DFT results

According to PBEsol, a Cr dopant on a W site in hexagonal MnN2W (No. 194) (substitution level 1/8) has a substitution energy of -0.25 eV.

According to r2SCAN, a Si dopant on an Al site (next to 2 Al, 4 B and 8 Fe) in tetragonal Al3B2Fe4 (No. 123) (substitution level 1/12) has a substitution energy of 0.17 eV.

At the r2SCAN level, a Sn dopant on an As site in cubic AsU (No. 221) (substitution level 1/16) (remark: doubtful: it includes the strain energy of another functional's geometry) shows a substitution energy of 2.27 eV.

At the HSE06 level, a W dopant on a vanadium site in rhombohedral C4MoTi2V (No. 160) (substitution level 1/4) (remark: doubtful: it includes the strain energy of another functional's geometry) shows a substitution energy of 0.87 eV.